* clean Ru(0001) vs. amorphous SiO2 with 4.1 OH/nm², initial uptake of MoCl5 after the inhibitor aniline (100 Pa; a full layer wherever it stays), precursor at 10 Pa: transition-state theory on optB88-vdW//r2SCAN+rVV10 (no better than guessing on published processes) (remark: r2SCAN+rVV10 missed its lab check on sticking probabilities; first steps on ideal surfaces, not a film's selectivity; one patch of a glass that a learned potential made; the slab has a lower form; this approach missed its lab check on selectivity; uptake on Ru(0001) may be too high; uptake on SiO2 may be too low) log10 of the Ru(0001)/SiO2 uptake rate ratio at 250 °C 0.0, log10 of the Ru(0001)/SiO2 uptake rate ratio at 400 °C 0.4, log10 of the Ru(0001)/SiO2 uptake rate ratio at 550 °C 1.0